First-principles data

MeSO3H adsorbed on hydroxylated monoclinic ZrO2(-111), with 4.5 bridging OH per nm², molecularly adsorbed at 0.75 per nm² by r2SCAN+rVV10 (remark: at best metastable, as a reacted form is lower in r2SCAN+rVV10; a bond of the surface opens) => shortest O-Zr bond length between adsorbate and surface 2.27 Å, shortest O-H···O hydrogen bond length, from the adsorbate's H to the acceptor 1.37 Å, maximum adsorption-induced O–H bond length change 0.116 Å, maximum adsorption-induced S–O bond length change -0.066 Å, maximum adsorption-induced S–C bond length change -0.020 Å